{"compound": "a-In2O3 with interstitial O", "system": "mean over 5 sites with 3 In around the defect's anion, Fermi level at the conduction band minimum, against ½O2", "method": "HSE06", "remark": "a learned potential made the glass; not checked against measurements, and a related check on crystals missed", "formation energy (charge -2) [eV]": -0.03}
{"compound": "CuAu-I ordered InGaAs2", "space_group": "P-4m2", "system": "Ta on Ga's site, net spin 0 μB at charge +2 and 1 μB at charge +1", "method": "HISS", "remark": "such barriers missed their lab check, and real ones can be far lower", "classical capture barrier from the configuration-coordinate curves (electron capture at charge +2) [eV]": 0.81, "Marcus capture barrier (electron capture at charge +2) [eV]": 0.76, "classical capture barrier from the configuration-coordinate curves (hole capture at charge +1) [eV]": 0.00, "Marcus capture barrier (hole capture at charge +1) [eV]": 0.00}